Computed values

Q: What does r²SCAN give for dissolved Y in Ta2C [P-3m1] (rich limits set by the pure elements or spontaneous vacancies, ignoring other compounds) (remark: this method missed its lab check)?
A: The equilibrium activation energy Q for diffusion via Ta vacancies in the Ta-rich limit, measured from its lowest-energy site is 8.60 eV and the equilibrium activation energy for diffusion by the Ta vacancy mechanism, relative to its most stable site (C-rich limit) is 7.51 eV.

Q: What does optB86b-vdW on r²SCAN geometries give for Cu solute in TaN (tantalum nitride) [P-62m, hexagonal] (chemical-potential range limited by precipitation of the pure elements or by vacancies forming spontaneously, without other compounds as competing phases) (remark: the same calculation in r2SCAN missed its lab check; may not be converged with the cell's size; this route is in doubt)?
A: The equilibrium activation energy Q for diffusion via Ta vacancies in the Ta-rich limit, measured from its lowest-energy site is 6.70 eV and the equilibrium activation energy for diffusion by the Ta vacancy mechanism, relative to its most stable site (N-rich limit) is 4.02 eV.